HSE run on θ-Al2O3, H-Hf pair (H_i–Hf_Al), lowest formation energy configuration for each q (remark: not checked against measurements) finished: P_min (q = 0), lowest principal value of the elastic dipole tensor Pij (P > 0 for expansion) = 13.2 eV, intermediate eigenvalue of the elastic dipole tensor in charge state 0 (positive for lattice expansion) = 19.0 eV, largest principal value of the elastic dipole tensor in charge state 0 (positive for lattice expansion) = 19.9 eV
r²SCAN run on HfO2 (space group Pca21), Al on Hf's site next to Ta on Hf's site, in its lowest form at each charge (remark: not checked against measurements) finished: P_min (q = 0), lowest principal value of the elastic dipole tensor Pij (P > 0 for expansion) = -13.8 eV, intermediate eigenvalue of the elastic dipole tensor in charge state 0 (positive for lattice expansion) = -11.3 eV, largest principal value of the elastic dipole tensor in charge state 0 (positive for lattice expansion) = -0.5 eV